DFT results

ordered RhPSe0.25S0.75 (R3, No. 146) by HSE03 (remark: doubtful: it includes the strain energy of another functional's geometry) -> energy of mixing ΔE_mix (reference states: RhPSe and RhPS, both in space group P213) 11.33 meV/atom